DFT (r2SCAN) gives CsZn₂InF₆ [Fm3̄m, cubic] a net magnetic moment μ of 0.00 μB/atom. r2SCAN+rVV10 gives Rb₂AgSbTe₄ [Fddd, orthorhombic] a net magnetic moment μ of 0.00 μB/atom. HSEsol predicts that AgGaSnSe₄ [I4̄, tetragonal] has a net magnetic moment μ of 0.00 μB/atom. DFT (r2SCAN) predicts that Y₃Ru₂Si₃ [Cmcm, orthorhombic] has a net magnetic moment μ of 0.00 μB/atom. r2SCAN+rVV10 gives RbTlBr3 [P4mm] a net magnetic moment μ of 0.00 μB/atom. DFT-PBE gives KCrF4 [Cmc21] a net magnetic moment μ of 0.00 μB/atom. DFT (r2SCAN) predicts that Rb [Fddd, orthorhombic] has a net magnetic moment μ of 0.00 μB/atom. DFT-PBEsol predicts that Ba3As2 [I-42d] has a net magnetic moment μ of 0.00 μB/atom. DFT (r2SCAN) predicts that YNiB₂ [Cmcm, orthorhombic] has a net magnetic moment μ of 0.00 μB/atom. DFT (r2SCAN) predicts that Np₂Zr₃Si₄ [P2₁/c, monoclinic] has a net magnetic moment μ of 0.00 μB/atom. r2SCAN+U predicts that CoCrO₃ [R3c, rhombohedral] has a net magnetic moment μ of 0.60 μB/atom. DFT (r2SCAN) predicts that Ba₂RhN₂ [I4/mmm, tetragonal] has a net magnetic moment μ of 0.20 μB/atom.